| crystal | symmetry | method | volume [Å³ per atom] |
|---|---|---|---|
| CoCd4 | I4/m | DFT (PBEsol) | 18.1 |